Calculated properties

Within HSE06 hybrid DFT, ordered Na0.5Li0.5TaO3 (No. 146) (remark: doubtful: it includes the strain energy of another functional's geometry) is found to have an excess enthalpy over a mechanical mixture of R3c LiTaO3 and R3c NaTaO3 of 18.61 meV atom⁻¹.